Simulation summary

## Co1 Ga1 Ti4 [P4/mcc]
r²SCAN results
electrons per atom (filled shells, Ga 4p): 2.7
band centre from the Fermi level (filled shells, Ga 4p): -2.59 eV

## C10H12CdN4O4 [P-1]
r2SCAN+rVV10 results
mean Bader basin volume (Cd): 14.6 Å³
mean Bader basin volume (C): 9.4 Å³
mean Bader basin volume (O): 16.2 Å³
mean Bader basin volume (N): 12.2 Å³
mean Bader basin volume (H): 5.7 Å³

## Fe1 Ta1 Ti4 [C2/m]
r²SCAN results
site moments (Ta): 0.05 μB
site moments (Fe): -0.78 μB

## Ag1 Ga3 Mg2 [Pmm2]
r²SCAN results
elastic constant (C11): 78.4 GPa
elastic constant (C12): 46.7 GPa
elastic constant (C13): 38.8 GPa
elastic constant (C22): 104 GPa
elastic constant (C23): 65.0 GPa
elastic constant (C33): 122 GPa

## NiRh4Ir [C2/c]
r²SCAN results
volume: 13.4 Å³ per atom

## Cs3Rb2InCl6 [C2/m]
r2SCAN+rVV10 shifted to the HSE06 gap results
onset of direct absorption at 1 per μm: 4.40 eV
computed onset above band gap: 0.19 eV
onset of direct absorption at 10 per μm: 4.83 eV
direct absorption at 589 nm: 0.00 per μm
efficiency of an ideal solar cell 0.5 μm thick by direct absorption: 0.0 %

## SrCaN [R3m]
r2SCAN+rVV10 results
unscreened plasma energy of free electrons: 2.72 eV
least unscreened plasma energy over polarisations: 0.94 eV
lowest plasmon: 1.36 eV
interband onset: 1.72 eV
width of clear window above plasmon: 0.36 eV
sunlight absorbed by an opaque piece: 68 %

## Li6 N4 Os1 [P4_2/nmc]
r²SCAN results
cohesive energy with spin-orbit coupling: 3.82 eV/atom